Calculated properties

Task: estimate the G0W0 from r²SCAN + r²SCAN+rVV10 relaxation energies result for B at an interstitial site (Bᵢ) in cristobalite-like germanium diselenide in I-42d (remark: a lower state may be missing; the guest may have taken a host atom's site; not converged with the cell's size; not checked against measurements).
Answer: transition level above valence band (+2/+1) 0.48 eV and transition level above valence band (+1/0) 1.20 eV

Q: What does PBEsol on r²SCAN geometries give for an Mo atom inserted into amorphous Zn₂SiO₄ (energetically preferred site of each cell, arithmetic mean over cells) (remark: not checked against measurements; a learned potential made the glass; charge or spin leaves the guest in some cells; an electronic state is unsure)?
A: The transition level above valence band (+1/0) is 2.14 eV.

Q: What does r2SCAN give for Ni substituting for Si at the (110) twin boundary in MnP-type NiSi (substituting on the most open Si site, one antisite atom per 0.68 nm²) (remark: not checked against measurements)?
A: The segregation energy from a substitutional site in bulk NiSi (negative if bound) is -0.14 eV.

Task: estimate the optB88-vdW//rev-vdW-DF2 result for the reaction TiCpCl2* + AlH(CH3)2Cl* → TiHCpCl2* + Al(CH3)2Cl* on Al-terminated Al3Ti(110) (remark: the same calculation in rev-vdW-DF2 missed its lab check; a much lower path may exist).
Answer: activation barrier from the separately adsorbed reactants 1.03 eV

Task: estimate the r²SCAN+rVV10 result for the reaction O-H* + RuO4 → O-RuO3(OH)* at a full inhibitor layer of butylphosphonic acid (bound by BuPO3H2 + OH* → PC4H10O3* + H2O; 3.4 per nm²), less one molecule per cell, on a-SiO₂ with a surface OH coverage of 4.1 per nm² (surface cell area 1.45 nm²) (remark: an unconfirmed saddle; one patch of a glass that a learned potential made; the slab has a lower form).
Answer: reacting H-O distance at the transition state (shorter of two) 1.08 Å, reacting H-O distance at the transition state (longer of two) 1.40 Å and reacting Ru-O distance at the transition state 2.25 Å

Task: estimate the r²SCAN on r²SCAN+rVV10 geometries result for a C atom (in C5H7O2; bonded to H and 2 C) of reacted acetylacetone (enol) (split into C5H7O2 (on Al) and H (on O)) on clean (0001)-oriented α-Al₂O₃ surface (θ = 0.73 nm⁻²) (remark: other products may be lower).
Answer: Bader charge of C (ground state) 0.12 e, Bader charge of C (with the core hole, counting its charge) -1.22 e and adsorbate's gain of Bader electrons with the core hole (which overstates the charge transfer) 0.12

Q: What does rev-vdW-DF2//r²SCAN+rVV10 give for the reaction SiH2* → SiH* + H* (decomposition of an adsorbed fragment; the group's H moves to a surface Ge atom that is bonded to its site) bridging neighbouring atoms of two dimers in one row (Si and Si) on otherwise bare Si₀.₅Ge₀.₅(001)-2×1 surface, biaxially strained by −2.0% to match the in-plane lattice of Si (2.36 nm² supercell) (remark: not checked against measurements; one random arrangement of the alloy; the reference surface relaxed to a lower form)?
A: The reaction energy is 0.53 eV and the reaction energy (to the product, at the best site found) is 0.04 eV.

Q: What does ωB97M-V//ωB97X-D3(BJ) give for gaseous TaCl(NH2) (name: amidochlorotantalum) (remark: a ground state's spin is unsure; spin-contaminated)?
A: The ground-state spin multiplicity is 2.

Q: What does PBEsol on HSE06 geometries give for an oxygen divacancy (V_O–V_O) in hafnium dioxide (HfO₂) in Pca2₁ (charge +1, spin 1/2, on the O site with 3 Hf at a mean 2.10 Å and the O site with 4 Hf at a mean 2.18 Å, about C1 symmetry, nucleus: O with 3 Hf at 2.05 to 2.13 Å, 3.22 Å from the atom with the most spin) (remark: the electron may be partly the host's own)?
A: The isotropic ¹⁷O hyperfine coupling a is -4.76 MHz, the axial ¹⁷O hyperfine coupling b (A∥ = a + 2b) is -3.59 MHz, the quadrupole coupling eQVzz/h of ¹⁷O is 1.00 MHz and the net spin on the atom (in its Voronoi cell) is 0.044 electrons.

Q: What does rev-vdW-DF2 give for a single Ta atom adsorbed on bare Si(100) in the p(2×2) asymmetric-dimer reconstruction (remark: the same calculation in r2SCAN+rVV10 missed its lab check on metal adatoms)?
A: The adsorption energy from the free atom (negative if bound) is -6.586 eV.

Q: What does HSE06 on r²SCAN geometries give for B-doped 3C-SiC (F-43m) with 6.25% of the C sites substituted (3.0×10²¹ cm⁻³) (periodic neutral impurities, r2SCAN lattice of the undoped host, spin-orbit coupling neglected) (remark: not checked against measurements; the Fermi level is uncertain)?
A: The Fermi level below the valence band edge is 0.212 eV and the Fermi level below the conduction band edge is 1.999 eV.

Q: What does rev-vdW-DF2 give for Mo(NH₂)(OH) on Mo/N-terminated β-Mo₂N(001) (remark: the program warned about an electronic state)?
A: The O-H bond length within the adsorbate is 0.98 Å.

Task: estimate the RPBE//rev-vdW-DF2 result for SiCl₃CH₃* → SiCl₂CH₃* + Cl* on Cu(111) (remark: not checked against measurements).
Answer: reaction energy (each species adsorbed separately) 0.09 eV

Q: What does RPBE on r²SCAN+rVV10 geometries give for single Pb atom on freestanding graphene with a divacancy whose 4 edge carbons each bind a single H (remark: the same calculation in r2SCAN+rVV10 missed its lab check)?
A: The binding energy (at its deepest site, against the free atom, positive if bound) is 0.24 eV, the energy relative to the free atom (at the transition state for passing through) is 3.30 eV, the energy relative to an adatom on the pristine sheet (at its deepest site) is -0.27 eV and the energy relative to an adatom on the pristine sheet (at the transition state for passing through) is 3.27 eV.

Task: estimate the PBE0-D3(BJ)//ωB97X-D3(BJ) result for the gas-phase ligand-exchange reaction MoF₆ + SiH₂Cl₂ → MoClF₅ + SiH₂ClF (remark: not checked against measurements).
Answer: activation enthalpy at 298 K (from separated reactants, singlet path) 104.2 kJ/mol

Q: What does HSE06 give for substitutional B (B_C) in carbon (C) in Fd-3m (remark: not checked against measurements)?
A: The highest stable charge is 0.00 e and the lowest stable charge is -1 e.

Task: estimate the HSE06 on r²SCAN geometries result for an O atom (neighbours Ga at 1.84 Å (which has 4 O), Ga at 1.87 Å (3 O), Zn at 2.00 Å (4 O); 2.95 Å from the defect) at an O vacancy (charge +1; the missing O was bonded to 2 Ga and 2 Zn; nearest metals Zn at 1.4 Å, Ga at 1.8 Å, Zn at 2.3 Å, Ga at 2.3 Å and Ga at 3.4 Å) in amorphous In-Ga-Zn-O (In:Ga:Zn = 1:3:2) (remark: not checked against measurements; a learned potential made the glass; this form is never the stable one in HSE06).
Answer: isotropic ¹⁷O hyperfine coupling -46.3 MHz, principal ¹⁷O hyperfine value (smallest in size) -35.7 MHz, principal ¹⁷O hyperfine value (middle in size) -36.1 MHz and principal ¹⁷O hyperfine value (largest in size) -67.2 MHz

Q: What does transition-state theory on rev-vdW-DF2//r²SCAN+rVV10 give for the reaction [C4H8O]* + Mo(CO)6 → [C4H8O]Mo(CO)5* + CO at a full inhibitor layer of butanal (bound by butanal → C4H8O*; 0.9 per nm²) on amorphous Si₃N₄ with surface densities of 4.3 NH₂ and 4.3 NH per nm² (supercell area 1.16 nm², p_gas = 10 Pa) (remark: not checked against measurements; a higher saddle may lie on the way; from a constrained structure, not a true saddle; its edge-sharing tetrahedra may be unusually reactive; one patch of a glass that a learned potential made; the separated products may be too high; the slab has a lower form; with estimated vibrations)?
A: The log10 of the net rate per site in s⁻¹, ignoring competing reactions (150 °C) is -24.7, the log10 of the net rate per site in s⁻¹, ignoring competing reactions (250 °C) is -20.0 and the log10 of the net rate per site in s⁻¹, ignoring competing reactions (350 °C) is -16.8.

Task: estimate the r²SCAN + Landauer transport result for the Al-terminated θ-CuAl2(110) / MnP-type NiSi(010) junction (listed from the bottom up, matched at 4:3 surface cells, strained by up to 2.5%, each crystal's close-packed rows turned from the last one's by 13°) (remark: this method missed its lab check on sharp joins of pure metals; an idealized interface; may not be converged).
Answer: specific resistance 1.72 fΩ m², mean electron reflection probability (incident from the lower CuAl2) 65.0 %, mean electron reflection probability (incident from the upper NiSi) 42.6 % and Landauer conductance per area 0.3123 ×10¹⁵ S/m²

Task: estimate the ωB97M-V//PBE0-D3(BJ) result for the gas-phase reaction GaH2(NH2) → GaH + NH3 (remark: not checked against measurements).
Answer: activation enthalpy at 298 K (one step) 264.2 kJ/mol, Gibbs energy of activation at 298 K and 1 bar (one step) 261 kJ/mol, Gibbs energy of activation at 500 K and 1 bar (one step) 260 kJ/mol and Gibbs energy of activation at 700 K and 1 bar (one step) 258 kJ/mol

Task: estimate the r2SCAN result for the 15 O atoms (those within 4 Å of the defect) at an O vacancy holding two H (charge 0; as two H on metals; the missing O was bonded to 2 In and 2 Zn; nearest metals Zn at 1.9 Å, Zn at 2.3 Å, In at 2.4 Å, In at 2.6 Å and Zn at 2.7 Å) in non-crystalline In-Zn oxide of metal composition In:Zn = 1:3 (remark: not checked against measurements; a learned potential made the glass; includes a lasting rearrangement of the glass).
Answer: mean initial-state O 1s binding-energy shift (relative to the same atoms without the defect) 0.03 eV

Task: estimate the LDA result for r-TiO₂ (rutile phase) ((110) film strained 50% of the way to the lattice of RuO2, space group Cmm2, the ideal rutile cell's axes a ≤ b, single domain at 0 K and fixed strain) (remark: the same calculation in r2SCAN+rVV10 missed its lab check; functionals disagree on how polar it is; the cell is polar, so this may be a frozen ferroelectric's response; undoped rutile TiO2 comes out much too soft).
Answer: lowest principal static permittivity 211, middle principal static permittivity 384 and highest principal static permittivity 1230

Task: estimate the transition-state theory on CCSD(T)//PBE0-D3(BJ) result for the gas-phase reaction SnH3(NEt2) → SnH3(NHEt) + C2H4 (remark: not checked against measurements).
Answer: log10 of the high-pressure rate constant in s⁻¹ (200 °C) -15.5, log10 of the high-pressure rate constant in s⁻¹ (300 °C) -10.5 and log10 of the high-pressure rate constant in s⁻¹ (400 °C) -6.9

Q: What does BEEF-vdW on rescaled rev-vdW-DF2 geometries give for Sn substituting for one Ti atom at a depth of 1.0 Å in Si-terminated C54 TiSi₂(111) (shortest axis a, longest axis c, tin relaxes out of the lattice site) (remark: the same calculation in rev-vdW-DF2 missed its lab check on pure metals; the clean surface is partly reconstructed)?
A: The substitution energy (Sn taken from solid α-Sn, Ti returned to solid Ti) is 1.96 eV and the segregation energy (from the like site 4.7 Å deep, negative if this site is favored) is -2.79 eV.